Simulation summary

| Crystal | Space group | System | Theory | Lowest optical phonon at the zone centre (negative if imaginary) [cm⁻¹] |
|---|---|---|---|---|
| PbCsIClBr | Pmmm, orthorhombic | - | MACE-MPA-0 (machine-learned potential) | -38.72 |
| HgZnSe2 | P3m1 | +3% shear strain between [11-20] and [1-100] | MACE-MPA-0+D3(BJ) (machine-learned potential) | 25.91 |